| Compound | Symmetry | Case | Theory | Cubic-to-harmonic force ratio in percent at classical thermal displacements | Four-phonon percentage of the total scattering rate of heat-carrying phonons | off-diagonal contribution to lattice thermal conductivity in percent |
|---|---|---|---|---|---|---|
| Zr2Te | Pnma | at 300 K | r²SCAN | 15 | 3 | 6 |
| rhombohedral La2O6SrZr | R3 | temp. 600 K | r²SCAN | 22 | 7 | 20 |